Compound; Space group; Case; Method; Remark; Result
β-Ga2O3; C2/m; Pt on Ga's site, in its lowest form at each charge; DFT (r2SCAN); not checked against measurements; "charge-state +1 relaxation volume, Fermi level pinned to the valence band edge 2.9 Å^3; relaxation volume in charge state +1 with the Fermi level at the conduction band minimum 10.2 Å^3; gradient of formation energy against tensile biaxial strain, (001) plane, charge +1, p-type limit (EF at VBM) -49 meV/%; dE^f/dε under [100] uniaxial tension, charge state +1, EF = EV 4 meV/%"
amorphous InGaZnO4 with a low mass density of 5.53 g cm⁻³; -; "Zn atom (neighbours O at 1.98, 2.05, 2.08 and 2.09 Å; H at 1.75 Å; nearest metal Ga at 3.03 Å; 1.75 Å from the defect) at interstitial H (charge -1; as H on metal; nearest metals Zn at 1.8 Å, In at 1.9 Å, Ga at 2.6 Å, Zn at 2.7 Å and Ga at 3.4 Å)"; DFT (r2SCAN); "not checked against measurements; a learned potential made the glass; usually not the lowest form at this charge; without the cell's charged background, about 0.2 eV higher per unit of positive charge; with the core hole its sign may differ"; "initial-state zinc 1s core-electron binding energy minus its mean value in the film without defects 0.28 eV; initial-state Zn 1s core-level binding energy shift relative to the same atom in the defect-free structure -0.01 eV"
neutral N atom interacting with a neutral Si atom in vacuum; -; lowest electronic state obtained, classical binary collision, repulsive part of the potential only, energy in the centre-of-mass frame; scalar-relativistic MP2; "not checked against measurements; the basis may hold a barely bound electron too tightly"; momentum transfer cross-section σmt at a collision energy of 3000 eV 0.156 Å²
corundum (Al2O3); -; complex formed by fluorine substituting for oxygen and a missing oxygen atom, charge 0, spin 1/2, about C1 symmetry, nucleus: Al with 3 O at 1.87 to 2.05 Å, with the most spin; hybrid DFT (HSE06); -; "²⁷Al nuclear quadrupole coupling constant (NQCC) -12.5 MHz; nuclear quadrupole coupling asymmetry η 0.88; ∫(ρ↑ − ρ↓) dV over the atom's Voronoi cell 0.249 electrons; s-projected spin magnetization within the atom's PAW sphere 0.012 electrons; spin-up minus spin-down p occupation in the atom's PAW sphere 0.080 electrons; atomic d spin population ρd (PAW sphere) 0.022 electrons"
adsorbed iridium cluster of 5 atoms on single-layer WSe2; -; lowest-lying isomer found, unreacted with the support; rev-vdW-DF2; "the same calculation in r2SCAN+rVV10 missed its lab check; rests on an intact structure that is metastable against reacting with the surface"; dissociation energy into adsorbed 3-atom and 2-atom clusters 4.48 eV
interstitial O in amorphous In-Ga-Zn oxide (In:Ga:Zn = 1:3:6); -; at a site where it rests at charge 0 as a peroxide ion, with O bonded to Ga at 1.95 Å, Zn at 2.00 Å, Zn at 2.23 Å, and O bonded to In at 2.31 Å, In at 2.36 Å, Fermi level at the conduction band minimum, against ½O2; hybrid DFT (HSE06); "a learned potential made the glass; not checked against measurements, and a related check on crystals missed; one site in one model"; energy of formation for charge state 0 1.19 eV
splitting of surface-bound SiF into adsorbed fluorine and silicon atoms on Si-terminated tetragonal WSi2(112); -; -; RPBE//rev-vdW-DF2; "not checked against measurements; the surface itself rearranges"; surface reaction energy ΔE, each adsorbate in its own cell -0.67 eV
Ru at the Σ11 (113)[1-10] symmetric tilt grain boundary in fcc Cu; -; substituting for Cu 2.2 Å from the boundary plane, one solute atom per 0.85 nm²; DFT (r2SCAN); this method missed its lab check; segregation energy relative to a substitutional site in bulk Cu (negative = favorable segregation) 0.04 eV
bare Mo(110); -; ordered monolayer of the phosphonic acid C12H11O3P (R-PO(OH)2 → RPO3H* + ½ H2, R = biphenyl-4-yl), 3.58 molecules per nm², 1 per cell; optB88-vdW on rev-vdW-DF2 geometries; not checked against measurements; energy change per molecule on reaction of the gas with the uncoated surface (negative if energy is released) -3.71 eV
OH-covered Cu2O(100) (5.6 bridging OH per nm²), a model for native Cu oxide; -; bis(ethylcyclopentadienyl)ruthenium adsorbed, 1.43 nm² periodic slab model; rev-vdW-DF2//r2SCAN+rVV10; not checked against measurements; energy of molecular adsorption, with negative values meaning bound -0.87 eV
amorphous HfAl2O5; -; reaction Al-O + NH3 → Al-NH2 + H-O of one molecule with one Al-O bond, at one 1.82 Å bond picked as typical, with the attacked Al bonded to 5 O, and the leaving O to 3 Al at angles of 98° and 132° to the bond; PBE0-D3(BJ) on r2SCAN+rVV10 geometries; "not checked against measurements; a learned potential made the glass; other bonds change too; the search is unsure in glasses with a metal"; insertion energy of the intact molecule from the gas phase to a site beside the bond in the empty glass 1.20 eV
gas-phase reaction AlH2(iPr) → AlH2 + iPr; -; -; a collision-limit estimate on PBE0-D3(BJ); not checked against measurements; "log10(k∞,max/s⁻¹) at 200 °C -12.2; log10(k∞,max/s⁻¹) at 300 °C -6.9; log10(k∞,max/s⁻¹) at 400 °C -3.2"